Simulation summary

According to RPBE//r2SCAN+rVV10, the removal of one surface atom as HfF4(g) on HF/a-HfO₂ (coverage 10.0 nm⁻², clean starting surface) (periodic surface cell, 1.20 nm² in area) (remark: not checked against measurements; a rebuilt layer, which a real surface needn't reach; an upper bound; one patch of a glass that a learned potential made) has a removal energy of the most easily removed site found, with surface species providing any ligands of 0.86 eV. According to RPBE//r2SCAN+rVV10, the removal of one surface atom as SiF(g) on partially F-substituted Si(100)-(2×1) with one OH and one H per dimer and all OH on the same side of the row, 0.8 OH nm⁻² exchanged for F (periodic surface cell, 1.18 nm² in area) (remark: not checked against measurements; an upper bound) has a removal energy of the most easily removed site found, with surface species providing any ligands of 5.31 eV. At the r2SCAN+rVV10 level, the removal of one surface atom as AlCl3(g) on bare AlN(10-10) following chlorine adsorption, 4.3 × 10¹⁴ cm⁻² Cl added (periodic surface cell, 0.93 nm² in area) (remark: not checked against measurements; a rebuilt layer, which a real surface needn't reach; an upper bound) shows a removal energy of the most easily removed site found, with surface species providing any ligands of 7.30 eV. According to rev-vdW-DF2//r2SCAN+rVV10, the removal of one surface atom as Al(g) on initially bare Al(111), after adsorbing 1.2 I per nm² (0.83 nm² cell) (remark: not checked against measurements; an upper bound) has a removal energy of the most easily removed site found, with surface species providing any ligands of 3.63 eV. According to HSE06//r2SCAN+rVV10, the removal of one surface atom as GeH4(g) on H-covered Ge(100) at 6.3 H atoms/nm², starting from the clean p(2×2) buckled-dimer surface (periodic surface cell, 1.28 nm² in area) (remark: not checked against measurements; an upper bound) has a removal energy of the most easily removed site found, with surface species providing any ligands of 4.22 eV. At the HSE06//r2SCAN+rVV10 level, the removal of one surface atom as GeH(g) on Si0.5Ge0.5(100)-(2×1), with one H on each dimer atom, after adsorbing 19.6 O per nm² (1.23 nm² cell) (remark: not checked against measurements; a rebuilt layer, which a real surface needn't reach; an upper bound; one random arrangement of the alloy) shows a removal energy of the most easily removed site found, with surface species providing any ligands of 2.13 eV. At the rev-vdW-DF2//r2SCAN+rVV10 level, the removal of one surface atom as Ru(g) on Cl-adsorbed Ru(0001) (θ = 4.0 Cl/nm², initially adsorbate-free surface) (periodic surface cell, 0.76 nm² in area) (remark: not checked against measurements; an upper bound) shows a removal energy of the most easily removed site found, with surface species providing any ligands of 8.62 eV. According to rev-vdW-DF2//r2SCAN+rVV10, the removal of one surface atom as Cu(g) on initially bare Cu(110), after adsorbing 11.2 F per nm² (0.72 nm² cell) (remark: not checked against measurements; a rebuilt layer, which a real surface needn't reach; an upper bound) has a removal energy of the most easily removed site found, with surface species providing any ligands of 3.62 eV. According to rev-vdW-DF2//r2SCAN+rVV10, the removal of one surface atom as GaCl3(g) on initially bare amorphous InGaZnO4, after replacing 3.4 O per nm² by 2 Cl each (1.16 nm² cell) (remark: not checked against measurements; a rebuilt layer, which a real surface needn't reach; an upper bound; one patch of a glass that a learned potential made) has a removal energy of the most easily removed site found, with surface species providing any ligands of 2.79 eV. At the HSE06//r2SCAN+rVV10 level, the removal of one surface atom as SiF4(g) on β-Si₃N₄ (0001) facet capped with 6.0 F and 6.0 NH per nm² and further modified by swapping out single N atoms for 3 F each at a density of 2.0 swaps per nm² (periodic surface cell, 1.50 nm² in area) (remark: not checked against measurements; a rebuilt layer, which a real surface needn't reach; an upper bound) shows a removal energy of the most easily removed site found, with surface species providing any ligands of 3.39 eV. According to RPBE//r2SCAN+rVV10, the removal of one surface atom as NO(g) on initially bare TiN(100) after substitution of 2.8 N/nm² by O (periodic surface cell, 0.71 nm² in area) (remark: not checked against measurements; an upper bound) has a removal energy of the most easily removed site found, with surface species providing any ligands of 8.55 eV. According to rev-vdW-DF2//r2SCAN+rVV10, the removal of one surface atom as W(g) on H-adsorbed W(110) (θ = 3.5 H/nm², initially adsorbate-free surface) (periodic surface cell, 0.85 nm² in area) (remark: not checked against measurements; an upper bound) has a removal energy of the most easily removed site found, with surface species providing any ligands of 10.48 eV.